DFT results

4H-silicon carbide (P6₃mc), zinc incorporated on the carbon sublattice, 4H structure, defect on C_h with net charge +1 and 3 unpaired electrons by HSE06 (partly with r2SCAN force constants) + T-matrix (remark: not checked against measurements; the defect's scattering is probably a little low; a charged defect's resonance can depend on the cell's size; leaves out scattering by the defect's spin or reorientation; from a small supercell, whose images affect the defect strongly) => f_res,min from the phonon scattering phase shifts, sharp or broad resonance 4.0 THz